With TASK, we obtain for trigonal Ti$_3$HfSi$_2$C$_6$ [P3m1, no. 156] a m$_h$* (harmonic average over directions) of 1.511 m_e.

Calculations on ICl3 [P-1] with r²SCAN+D3(BJ) yield a m$_h$* (harmonic average over directions) of 2.037 m_e.

Calculations on a 2D form of Sn$_2$SeTe (+1% equibiaxial in-plane strain) with DFT (LDA) yield a m$_h$* (harmonic average over directions) of 0.247 m_e.

Calculations on chalcopyrite magnesium silicon phosphide [I-42d, no. 122] with DFT-r2SCAN yield a m$_h$* (harmonic average over directions) of 0.370 m_e and a median optical transition energy E$_{med}$ of 5.016 eV.

Calculations on rhombohedral Sc$_2$SnSe$_4$ [R-3m, no. 166] with r²SCAN+rVV10 yield a m$_h$* (harmonic average over directions) of 0.646 m_e.

With DFT-r2SCAN, we obtain for Li2GeBr4 [I4/mmm] a m$_h$* (harmonic average over directions) of 0.163 m_e.

With DFT-r2SCAN, we obtain for Sr2AlNbO6 [Fm-3m] (+3.6% uniaxial strain along [111], other dimensions held) (remark: doubtful: the result may have an error that comes from the set-up or the analysis) a m$_h$* (harmonic average over directions) of 1.222 m_e.

Calculations on C10H22 [P-1] (at 1 GPa) with r²SCAN+D3(BJ) (remark: doubtful) yield a m$_h$* (harmonic average over directions) of 2.265 m_e.

Calculations on orthorhombic C$_2$Cl$_4$N$_3$As [Cmcm, no. 63] (fixed C$_2$Cl$_4$N$_3$P cell) with r²SCAN+D3(BJ) yield a m$_h$* (harmonic average over directions) of 1.748 m_e.

Calculations on monoclinic Bi$_4$SrBaO$_{12}$ [C2/m, no. 12] ((001) biaxial strain, ε = +0.8%) with DFT-PBEsol (remark: doubtful) yield a m$_h$* (harmonic average over directions) of 3.941 m_e.

With DFT (LDA), we obtain for monoclinic XeC$_2$O$_4$F$_2$ [C2/m, no. 12] (remark: doubtful) a m$_h$* (harmonic average over directions) of 4.937 m_e.

Calculations on trigonal HfInNaF$_6$ [P312, no. 149] ((10-10) biaxial strain, ε = +1%) with DFT-PBEsol yield a m$_h$* (harmonic average over directions) of 1.599 m_e, an E(ε) − E(0) of -0.011 meV/atom and a half-trace of the in-plane stress tensor (compression negative) of 0.263 GPa.

Calculations on monoclinic C$_4$O$_2$Se$_4$ [P2$_1$/c, no. 14] (+1.5% equibiaxial strain in (010), other strain components zero) with r²SCAN+D3(BJ) yield a m$_h$* (harmonic average over directions) of 3.385 m_e, an E(ε) − E(0) of 1.043 meV/atom and a half-trace of the in-plane stress tensor (compression negative) of 0.544 GPa.

With PBEsol+D3, we obtain for monoclinic C$_{25}$H$_{23}$NO [C2, no. 5] (remark: doubtful) a m$_h$* (harmonic average over directions) of 4.292 m_e.

Calculations on tetragonal GaZn$_2$LiS$_4$ [I-42m, no. 121] with SCAN+rVV10 yield a m$_h$* (harmonic average over directions) of 0.591 m_e.

With DFT-PBEsol, we obtain for tetragonal MnPb$_4$Se$_4$Te [I-4, no. 82] (remark: doubtful: the gap is so narrow that the bands may be inverted) a m$_h$* (harmonic average over directions) of 0.373 m_e.

Calculations on trigonal CuYS$_2$ [P3m1, no. 156] with DFT-r2SCAN yield a m$_h$* (harmonic average over directions) of 0.545 m_e and an E − E(C2/m) of 6.71 meV/atom.

With mTASK, we obtain for monoclinic Mo$_2$W$_2$Se$_3$Te$_5$ [Cm, no. 8] (remark: doubtful) a m$_h$* (harmonic average over directions) of 1.096 m_e.

Calculations on rhombohedral Hg$_5$MgS$_6$ [R32, no. 155] with TASK yield a m$_h$* (harmonic average over directions) of 0.659 m_e.

Calculations on tetragonal CuAlSe$_2$ (copper aluminium diselenide) [P4$_2$/m, no. 84] with PBEsol+D3 yield a m$_h$* (harmonic average over directions) of 0.895 m_e.

Calculations on rhombohedral SnGe$_6$Se$_3$Te$_4$ [R3m, no. 160] ((0001) biaxial strain, ε = +0.75%) with rev-vdW-DF2 yield a m$_h$* (harmonic average over directions) of 0.877 m_e, an E(ε) − E(0) of 0.727 meV/atom and a half-trace of the in-plane stress tensor (compression negative) of 0.644 GPa.

Calculations on monoclinic ZnPb$_5$Se$_6$ [C2/m, no. 12] with EV93 yield a m$_h$* (harmonic average over directions) of 0.360 m_e.

Calculations on tetragonal Ge$_2$Sn$_2$STe$_3$ [P4mm, no. 99] with DFT-r2SCAN (remark: doubtful: the gap is so narrow that the bands may be inverted) yield a m$_h$* (harmonic average over directions) of 0.095 m_e.

Calculations on rhombohedral ZnCaAsI [R-3m, no. 166] with r²SCAN+D4 yield a m$_h$* (harmonic average over directions) of 0.317 m_e.